{"formula": "Ca2OsH6", "sg": "Fm-3m", "case": "(111) slab, film thickness 16.5 Å", "xc": "r2SCAN", "IP [eV]": 3.92}